LiYC2N4 in Pbcn, No. 60 / r2SCAN meta-GGA / heat of formation -0.87 eV atom⁻¹
Sc3Pt7Si4 (scandium platinum silicide) in C2/m, No. 12 / r2SCAN meta-GGA / N(EF) with SOC 0.40 per eV per atom / E_coh (SOC) 5.86 eV atom⁻¹
C10H16ClN2S4Sb in P-1, No. 2 / r²SCAN+SOC / spin splitting of the valence band 0.00 meV / valence-band spin-splitting constant 0.00 eV Å / CB spin splitting 0.00 meV / k-linear conduction-band spin-splitting coefficient 0.00 eV Å
LuMg2Cr3S8 (lutetium magnesium chromium sulfide) in R-3m, No. 166 / HSE06 hybrid DFT / calculated band gap 2.56 eV
intermetallic ZrPd5Pt6 in Immm, No. 71 / r2SCAN meta-GGA / cell volume per atom 15.5 A^3/atom
intermetallic TiNiRhAl in F-43m, No. 216 / r2SCAN meta-GGA / net spin moment 0.00 Bohr magnetons per atom
intermetallic HfTiGa2 in P4/mmm, No. 123 / r2SCAN meta-GGA / plasma frequency ωp 4.68 eV / square root of the mean-square Fermi velocity 5.18 ×10⁵ m/s / product of electrical resistivity ρ and carrier mean free path λ 12.5 ×10⁻¹⁶ Ω m² / lowest Drude plasma frequency 4.30 eV / largest intraband plasma frequency 4.86 eV / product of resistivity and electron mean free path along the most favourable axis 12.0 ×10⁻¹⁶ Ω m²
LaPaPt2Ge2 in P-3m1 / r2SCAN meta-GGA / minimum platinum–germanium bond distance d_min 2.52 Å / minimum protactinium–platinum bond distance d_min 3.01 Å / minimum lanthanum–germanium bond distance d_min 3.19 Å
Gd2Sc2Ga2O (gadolinium scandium gallium oxide) in I4/mmm, No. 139 / r2SCAN meta-GGA / plasma frequency ωp 2.44 eV / square root of the mean-square Fermi velocity 3.80 ×10⁵ m/s / product of electrical resistivity ρ and carrier mean free path λ 31.9 ×10⁻¹⁶ Ω m² / lowest Drude plasma frequency 1.39 eV / largest intraband plasma frequency 2.82 eV / product of resistivity and electron mean free path along the most favourable axis 23.8 ×10⁻¹⁶ Ω m²
intermetallic CaMg9Zn2 in I41/amd, No. 141 / r2SCAN meta-GGA / real part of the relative permittivity at 633 nm -26 / imaginary part of the dielectric constant at a wavelength of 633 nm 19
Rb2CeTe3O12 in R-3m / r2SCAN meta-GGA / valence-band hole effective mass within the ab plane 3.8 m_e / c-axis hole mass mh,c 1.3 m_e
intermetallic YPdCuSn2 in I-4m2, No. 119 / r2SCAN meta-GGA / n(Sn 5s) per atom summed over filled states 1.4 / DOS-weighted average of E − EF over occupied Sn 5s states -8.04 eV / n(Sn 5p) per atom summed over filled states 3.0 / DOS-weighted average of E − EF over occupied Sn 5p states -3.13 eV
Li6ZnI8 in Fm-3m / r²SCAN+rVV10 / Vzz(Li) 0.00 ×10²¹ V/m² / Vzz(Zn) 0.00 ×10²¹ V/m²
intermetallic ErZnIn in P63/mmc, No. 194 / r2SCAN meta-GGA / interband part of Im ε(ω) at a photon energy of 3 eV 14 / interband part of Im ε(ω) at a photon energy of 5 eV 7.6
Ba3Ir2O9 in R-3c / r2SCAN meta-GGA / conduction-band effective mass parallel to the ab plane 11 m_e / electron effective mass along c 18 m_e
intermetallic Ca2La in Cmcm, No. 63 / r2SCAN meta-GGA / single-crystal elastic constant C11 39.2 GPa / single-crystal elastic constant C12 15.2 GPa / single-crystal elastic constant C13 6.6 GPa / single-crystal elastic constant C22 36.8 GPa / single-crystal elastic constant C23 8.9 GPa / single-crystal elastic constant C33 39.9 GPa
Ca2YPaO6 in R3 / r²SCAN+SOC / electronic band gap at the r2SCAN+SOC level 3.62 eV
Cs2AcPuS4 (cesium actinium plutonium sulfide) in P2/m, No. 10 / r²SCAN+rVV10 / Vzz(Ac) 18.8 ×10²¹ V/m² / ηQ(Ac) 0.38
SrCa5S6 (strontium calcium sulfide) in C2/m, No. 12 / r2SCAN meta-GGA / E above hull 10 meV/atom / atomization energy per atom 4.95 eV atom⁻¹ / theoretical density 2.79 g/cm^3
BaCuInP2 (barium copper indium phosphide) in C2/m, No. 12 / HSE06 hybrid DFT / calculated smallest direct gap 0.96 eV / calculated band gap in the presence of spin-orbit coupling 0.83 eV
Ba6RhS2I3 in C2/m / r²SCAN+rVV10 / cell volume per atom 38.0 A^3/atom
Sr4MnFe3O12 (strontium manganese iron oxide) in Im-3m, No. 229 / r²SCAN+U / volume dependence of the magnetic moment, ∂ln m/∂ln V 0.49 / hydrostatic bulk modulus 157 GPa
Zr4CoCuP2 (zirconium cobalt copper phosphide) in Pm, No. 6 / r2SCAN meta-GGA (remark: metallic, and in good metals electrons carry most of the heat) / ratio of bulk modulus to shear modulus 1.66 / longitudinal sound velocity 6.36 km/s / sound velocity vT (shear mode) 3.68 km/s / average speed of sound 4.08 km/s / characteristic Debye temperature Θ 474 K / minimum lattice thermal conductivity κ_min 1.2 W/mK
intermetallic MnZn2Ga in I4/mmm, No. 139 / r2SCAN meta-GGA / interband part of Im ε(ω) at a photon energy of 0.5 eV 80 / interband part of Im ε(ω) at a photon energy of 0.75 eV 47 / interband part of Im ε(ω) at a photon energy of 1 eV 30 / interband part of Im ε(ω) at a photon energy of 1.25 eV 19 / interband part of Im ε(ω) at a photon energy of 1.5 eV 14 / interband part of Im ε(ω) at a photon energy of 2 eV 23
La2PdCu3Zn4 in P-4m2 / r2SCAN meta-GGA / magnitude of the Pd quadrupole coupling constant 135 MHz / highest ν_NQR(Pd) 40.4 MHz
intermetallic Sc6Cu2Au in Immm, No. 71 / r2SCAN meta-GGA / n(Sc 3d) per atom summed over filled states 1.9 / DOS-weighted average of E − EF over occupied Sc 3d states -1.30 eV / n(Cu 3d) per atom summed over filled states 9.7 / DOS-weighted average of E − EF over occupied Cu 3d states -3.61 eV / n(Au 5d) per atom summed over filled states 9.5 / DOS-weighted average of E − EF over occupied Au 5d states -5.14 eV
SrY4Al5 in P4/mmm / r2SCAN meta-GGA / DOS at the Fermi level 0.40 per eV per atom
LiYCl4 in I41/a / r²SCAN+SOC / spin splitting of the valence band 0.00 meV / valence-band spin-splitting constant 0.00 eV Å / CB spin splitting 0.00 meV / k-linear conduction-band spin-splitting coefficient 0.00 eV Å
intermetallic MnRh4Ga3 in R-3m, No. 166 / r2SCAN meta-GGA / modulus of rigidity 94.1 GPa / Young's modulus E 245 GPa / transverse contraction ratio 0.30 / theoretical density 10.3 g/cm^3 / hydrostatic bulk modulus 205 GPa / AU 0.05
intermetallic V2Pd5Pt4 in P2/m, No. 10 / r2SCAN meta-GGA / maximum ρλ over the transport axes 23.6 ×10⁻¹⁶ Ω m²
intermetallic Tb3Rh3Ga8 in Immm, No. 71 / r2SCAN meta-GGA / cell volume per atom 17.8 A^3/atom
Ag4TeSe in Amm2, No. 38 / r2SCAN meta-GGA / absorption cross section per particle volume (C_abs/V) for a small sphere immersed in water, 400 to 700 nm 9.7 μm²/μm³ / absorption cross section per particle volume (C_abs/V) for a small sphere immersed in water, 700 to 1350 nm 4.1 μm²/μm³